DFT results

At the rev-vdW-DF2 level, single N atom on CoAl(110) (Al/Co termination) with 14.3 preadsorbed Al per nm² (0.91 nm² cell) (remark: the surface itself rearranges) shows a closest N(ads)–Al(surf) contact of 1.84 Å.
At the rev-vdW-DF2 level, N(CH3)3 adsorbed on Al/Cu-terminated η2-CuAl(001) (axes b < c < a) shows a closest N(ads)–Al(surf) contact of 2.15 Å and a max. C-N bond length (adsorbate) of 1.49 Å.